{"formula": "aqueous-phase ligand exchange [Sc(H3SiO4)(H2O)5]²⁺ + H3SiO4⁻ → [Sc(H3SiO4)2(H2O)4]⁺ + H2O", "case": "ligand, in any protonation state: silicate", "xc": "PBE0-D3(BJ)/SMD//B3LYP-D4 with no outer waters", "remark": "the same calculation in ωB97M-V/SMD missed its lab check; the method's mean absolute error on like measurements is 10.0 log units", "decadic logarithm of the complexation constant at 25 °C": 15.9}
{"formula": "GaN:Li,Nb (4.17 and 4.17 cat%, respectively), layered hexagonal structure with the layers fixed flat", "case": "stress-free, one quasi-random Ga44Li2Nb2N48 cell", "xc": "r2SCAN", "remark": "the same calculation in HSE06 missed its lab check", "calculated VBM–CBM gap (counting any defect levels) [eV]": 1.74}
{"formula": "(10-10) α-quartz SiO2 bearing 7.6 vicinal OH groups per nm²", "case": "etch step (*O)2SiF2 + HF(g) → (*O)SiF3 + *OH (HF breaking the Si-O back bond, with a neighbouring group of the surface as the proton's relay; once the site has reacted with 1 HF), 1.31 nm² cell", "xc": "r²SCAN+rVV10", "remark": "this method missed its lab check on barriers", "activation energy from the adsorbed state [eV]": 1.21, "energy of the transition state with respect to the infinitely separated reactants [eV]": 0.46, "reverse activation energy [eV]": 0.98}
{"formula": "ScAl", "sg": "Pm-3m", "case": "titanium diffusion via vacancies, on Al's site, paired with a vacancy of Al, rich limits set by the pure elements or spontaneous vacancies, ignoring other compounds", "xc": "RPBE on r²SCAN geometries", "remark": "the same calculation in r2SCAN missed its lab check; the whole cell distorts, so it may depend on the cell's size; an upper bound; diffusion in real samples may be far faster", "activation energy of diffusion with equilibrium vacancies, Sc-rich [eV]": 3.02, "activation energy of diffusion with equilibrium vacancies, Al-rich [eV]": 3.88}
{"formula": "α-quartz GeO2", "sg": "P3121", "case": "Y on Ge's site next to a vacancy of O, charge +1, atom: O with 3 Ge at 1.89 to 1.93 Å, 1.9 Å from the defect", "xc": "r²SCAN ΔSCF", "remark": "such values missed their lab check", "ΔEB(O 1s) relative to the perfect crystal [eV]": 2.33, "O 1s initial-state CLS vs. defect-free bulk [eV]": 2.68, "ΔEB(O 1s) due to final-state effects (vs. the pristine host) [eV]": -0.35}
{"formula": "silicon (100)-(2×1) surface, dimer dangling bonds each saturated by one H", "case": "reaction Si-H* + Ni(iPr-amd)2 → Si-Ni(iPr-amd)* + HiPr-amd (ligand exchange on a hydrogen-ended surface; iPr-amd = N,N'-diisopropylacetamidinato), 1.18 nm² cell", "xc": "rev-vdW-DF2//r²SCAN+rVV10", "remark": "not checked against measurements; a lower path may exist; a spin crossing wasn't calculated", "max(Ej − Ei) over all states i and later states j of the reaction path, including the desorbed state [eV]": 1.30}
{"formula": "the reaction Ir(MeCp)(chd)* → Ir(cyclo[C(CH2)CHCHCHCH])(chd)* + H* on Ir(211) precovered with 5.5 H per nm²", "case": "1.82 nm² cell, chd: 1,3-cyclohexadiene", "xc": "RPBE//rev-vdW-DF2", "transition-state level on the energy profile, with the gas-phase reactant as zero [eV]": 0.36}
{"formula": "Al(EtCp)(CH3)2 adsorbed on Al/Ru-terminated RuAl(110)", "xc": "rev-vdW-DF2", "remark": "an adsorbate's ring lies on the surface, and has nearly left its metal", "smallest bond length between Al of the adsorbate and Ru of the surface [angstrom]": 2.56, "shortest aluminum-aluminum bond from adsorbate to surface [angstrom]": 2.59, "smallest bond length between C of the adsorbate and Ru of the surface [angstrom]": 2.24, "smallest bond length between C of the adsorbate and Al of the surface [angstrom]": 2.53, "longest aluminum-carbon bond length in the adsorbate [angstrom]": 2.08, "maximum C-C bond length within the adsorbate [angstrom]": 1.54}
{"formula": "reaction AlH2(acac)* → AlH(acac)* + H* on Al/Cu-terminated η2-CuAl(001) (axes b < c < a)", "case": "acac: acetylacetonate", "xc": "harmonic transition-state theory on RPBE//rev-vdW-DF2", "log10 of the rate constant of the forward reaction in s⁻¹ at 200 °C": 7.9, "log10 of the rate constant of the forward reaction in s⁻¹ at 300 °C": 8.9, "log10 of the rate constant of the forward reaction in s⁻¹ at 400 °C": 9.5, "log10 of the site-normalized backward rate constant in s⁻¹ at unit coverages, 300 °C": 8.6, "log10 of the reaction probability per gas-surface collision at 300 °C": -1.8}
{"formula": "reaction MoCp2Cl2* → Mo(cyclo[CCHCHCHCH])CpCl2* + H* on Mo(110) precovered with 5.7 CH3 per nm²", "case": "1.75 nm² cell", "xc": "rev-vdW-DF2", "C–H distance in the transition state, breaking bond [angstrom]": 1.58, "magnitude of the TS imaginary frequency with the slab atoms held fixed [cm-1]": 984, "net atomic Bader charges summed over the adsorbate in the transition state [e]": -1.75, "ZPE(TS) − ZPE(reactant state) [eV]": -0.14}
{"formula": "VN", "sg": "P-6m2", "case": "F trapped at a vacancy of V, F next to 2 V and 4 N", "xc": "PBEsol on rescaled r²SCAN geometries", "remark": "not checked against measurements", "binding energy of interstitial fluorine to the vacancy excluding ZPE (positive for attraction) [eV]": 2.60, "trapping energy of interstitial fluorine at the vacancy (positive if trapping is favourable, including r2SCAN zero-point energy) [eV]": 2.63}
{"formula": "amorphous Nb2O5", "case": "reaction Nb-O + H2 → Nb-H + H-O of one molecule with one Nb-O bond, at one 3.99 Å bond picked for a low transition state, with the attacked Nb bonded to 6 O, and the leaving O to 2 Nb at angles of 55° and 167° to the bond", "xc": "transition-state theory on r²SCAN+rVV10", "remark": "not checked against measurements; a learned potential made the glass; other bonds change too; the search is unsure in glasses with a metal; reducing the cations instead may be far more favourable; the attacked bond doesn't fully break; no tunnelling or back reaction", "decadic logarithm of the rate coefficient in s⁻¹ for a molecule in the site neighbouring the bond at 400 °C": 7.9, "decadic logarithm of the rate coefficient in s⁻¹ for a molecule in the site neighbouring the bond at 900 °C": 9.8}
{"formula": "a-In–Ga–Zn–O with cation ratio In:Ga:Zn = 3:2:1", "case": "Ga atom (bonded to 4 O; 3.69 Å from the defect) at an O vacancy holding one H (charge -1; as H on metal; the missing O was bonded to 2 In and 2 Ga; nearest metals Ga at 1.6 Å, Ga at 1.7 Å, In at 2.5 Å, In at 2.9 Å and In at 3.5 Å)", "xc": "r2SCAN", "remark": "not checked against measurements; a learned potential made the glass; metals trap two of the electrons, and in HSE06 such forms are almost never as stable as charge +1; includes a lasting rearrangement of the glass; without the cell's charged background, about 0.2 eV higher per unit of positive charge; with the core hole its sign may differ", "Ga 1s BE shift (initial state only) vs. mean Ga BE of the defect-free film [eV]": 0.28, "initial-state Ga 1s core-level binding energy shift relative to the same atom in the defect-free structure [eV]": 0.06}
{"formula": "rearranged amorphous Si3N4 with NH2 and NH groups", "case": "one impact of a neutral 50 eV Ar atom, incident at 75° from the normal, on a line that passes 0.93 Å from H 0.8 Å below the top and 1.55 Å from N 1.4 Å below the top, slab at 0 K, at the moment of the greatest force on the projectile", "xc": "r²SCAN+rVV10 on r²SCAN geometries", "remark": "not checked against measurements; one trajectory, not a mean; a learned potential made the glass", "system potential energy measured from that of the unperturbed target and the free projectile [eV]": 5.37}
{"formula": "[In(C6H18N4)(H2O)2]³⁺(aq)", "case": "distorted octahedral, singlet, ligand bound by 4 amine N; ligand, in any protonation state: triethylenetetramine", "xc": "ωB97M-V/SMD//B3LYP-D4 with no outer waters", "HOMO eigenvalue [eV]": -10.679, "LUMO eigenvalue (state may have diffuse character) [eV]": 0.140, "continuum solvation free energy ΔG_solv [kJ mol⁻¹]": -1684.0, "dipole moment about the center of mass [D]": 6.80}
{"formula": "gas-phase dissociation S(NHMe)(NEtMe) → S(NEtMe) + NHMe", "xc": "ωB97M-V//ωB97X-D3(BJ)", "remark": "not checked against measurements", "bond dissociation energy D_0 [eV]": 2.26}